Calculated properties

| compound | space group | case | theory | remark | electron work function [eV] |
|---|---|---|---|---|---|
| Mo3Cr4 | I4/mmm | (110) surface, 10.5 Å film | v2-sregTM | - | 4.68 |
| ScTi3 | - | (001) film, about 9 Å thick ({0001} on the underlying hexagonal axes), with Sn for the outermost Sc | r2SCAN | doubtful | 4.31 |
| NbV2Ga2 | - | (001) film, about 10 Å thick ({110} on the underlying tetragonal axes), with W for the outermost V | HSE12s | doubtful: the cells may be in different spin or electronic states, so their differences needn't come from the stated change | 4.49 |
| Ru2RhAl3 | P-3m1 | (10-10) surface, 14.6 Å film | HSE12s | - | 4.43 |
| Ti2Ta5 | I4/mmm | (100) surface, 6.5 Å film | PBEsol | doubtful: the cells may differ in a second way, such as a distortion that only some of them made, so their differences needn't come from the stated change | 3.88 |
| Ti2CO | - | (110) film, about 8 Å thick, with Ni for the outermost Ti | HSE06 | - | 5.40 |
| BaCu2Si(10-10) | P6_3/mmc | 10.7 Å film | HSE12s | - | 2.71 |
| AlGeTe3 | - | neutral missing Al atom (VAl) in a sheet, 40-atom cell | mBEEF | - | 5.61 |
| Ca5Au2(001) | C2/c | 11.4 Å film | PBEsol | - | 2.95 |
| Zr6CN2 | P-31m | (10-10) surface, 4.9 Å film | PBEsol | - | 3.16 |
| VMo4(100) | C2/m | 12.6 Å film | PBEsol | - | 4.20 |
| TiIrZnGa(110) | F-43m | 12.9 Å film | HSE06 | doubtful | 4.59 |
| BaAuO2(11-20) | P6_3/mmc | 8.4 Å film | r2SCAN+D3(BJ) | - | 4.60 |
| Rh2Sn | Pnma | (001) surface, 8.0 Å film | r2SCAN | - | 4.63 |
| CaMnIrGe2(100) | I-4m2 | 4.0 Å film | rVV10 | - | 3.75 |
| SrYGa4(100) | I-4m2 | 6.3 Å film | r2SCAN+SOC | - | 3.65 |
| Mg4Ag5Bi(110) | P4/mmm | 7.1 Å film | HLE17 | - | 4.39 |
| Ca2Rh2Sb(100) | C2/c | 14.4 Å film | r2SCAN | - | 3.30 |
| Ni2CuAl4 | R-3m | (11-20) surface, 10.1 Å film | LDA | - | 4.73 |
| TaPtSe3Te | Cm | sheet, 2 layers | LDA | doubtful | 4.59 |
| Cu3Au-type TaIr3(311) | - | 3.5 Å film | LDA | - | 4.44 |
| Hf2MnIn(110) | P4/mmm | 8.9 Å film | PBEsol | - | 4.36 |
| Sc2FeAg(110) | P4/mmm | 6.6 Å film | r2SCAN | doubtful | 3.82 |
| MgScZr2 | Pmm2 | (110) surface, 5.1 Å film | HISS | - | 3.70 |